Simulation summary

* BaCa2Ga2 [C2/m]: DFT-r2SCAN bulk elastic modulus 27 GPa
* TlSnPS4 [Pna21]: r2SCAN+rVV10 bulk elastic modulus 24 GPa